{"compound": "CS₂", "space_group": "P4₂/mnm", "method": "G0W0+BSE", "binding energy of the first direct exciton [eV]": 2.198, "excitation energy of the lowest-lying bright excitonic state [eV]": 3.442, "n at 589 nm including e–h interaction": 1.898}
{"compound": "H₈NC₃Cl", "space_group": "P2₁/c", "system": "-1.2% uniaxial strain along [010]", "method": "DFT-HSE06", "calculated minimum direct energy gap [eV]": 7.152, "m_h* (harmonic average over directions) [m0]": 3.398}
{"compound": "Cs₂NaNbOF₅", "space_group": "I4mm", "system": "+1% uniaxial strain along [110]", "method": "SevenNet-0 (machine-learned potential)", "E(ε) − E(0) [meV/atom]": 0.202, "uniaxial tensile stress (negative in compression) [GPa]": 0.354}
{"compound": "Sr₂Pd₄ZnSi₃", "space_group": "P-4m2", "method": "SevenNet-0 (machine-learned potential)", "bulk elastic modulus [GPa]": 93}
{"compound": "LaNiAl", "space_group": "C2/m", "method": "DFT-PBEsol", "volume [Å³/atom]": 20.2}
{"compound": "HfZrO₂Se₂", "space_group": "Pmm2", "method": "MACE-MPA-0 (machine-learned potential)", "volume [Å³/atom]": 20.4}
{"compound": "Mo4Al3", "space_group": "Fmmm", "method": "vdW-DF2", "density of states within about 0.2 eV of the Fermi energy [states/eV per atom]": 0.569}
{"compound": "HfMo3W2N6", "space_group": "P3m1", "method": "MACE-MPA-0 (machine-learned potential)", "formation energy per atom [eV/atom]": -0.45}
{"compound": "Na₃AuTe₂", "space_group": "I4₁32", "system": "+3.6% uniaxial strain along [111]", "method": "PBEsol+D3", "calculated minimum direct energy gap [eV]": 1.968}
{"compound": "CoFe", "space_group": "Pnma", "system": "on the lattice of CoRh", "method": "DFT-HSE06", "net magnetic moment μ [μB per atom]": 2.52, "measured": "unstrained CoFe (ordered CsCl type, Pm-3m): saturation moment per atom = 2.5 μB (298 K, atomically ordered, approximate value)"}
{"compound": "LaFeO₃", "space_group": "R-3c", "system": "spins parallel", "method": "SOGGA", "net magnetic moment μ [μB per atom]": 0.59, "measured": "LaFeO3 (orthorhombic perovskite, Pnma): saturation moment per atom = 0.0088 μB (single crystal, in a saturating field, weak ferromagnetic moment of canted antiferromagnet)"}
{"compound": "Tl₂NbO₃F", "space_group": "I4mm", "system": "-1.5% uniaxial strain along [100], other dimensions held", "method": "DFT-HSE06", "calculated energy band gap [eV]": 2.90}